Crystal	Space group	Case	Theory	Remark	Result
TiN(111) with a complete O monolayer at the would-be N positions and 1/3 ML of H bound to O	-	C atom (bonded to 3 H and C; one of 3 alike) of intact adsorbed GaEt3, coverage = 1.08/nm2	PBEsol ΔSCF on r²SCAN+rVV10 geometries	not checked against measurements; an idealized termination; the hole is probably overscreened in this small cell	C 1s binding energy shift relative to C bonded to 3 H and C in gas-phase triethylgallium, after adding the work function of the adsorbate-free surface -1.82 eV
ZrNi2Al5	I4/mmm	averaged over orientations, single crystal with fully diffuse surfaces	PBEsol + a Boltzmann size-effect model	not checked against measurements; its bulk resistivity comes from a calculation that missed its lab check	electrical resistivity at T = 295 K for a square cross-section interconnect line with 5 nm width 60.0 μΩ·cm; electrical resistivity at T = 295 K for a square cross-section interconnect line with 10 nm width 38.0 μΩ·cm; electrical resistivity at T = 295 K for a square cross-section interconnect line with 20 nm width 26.8 μΩ·cm; electrical resistivity at T = 295 K for a square cross-section interconnect line with 50 nm width 20.1 μΩ·cm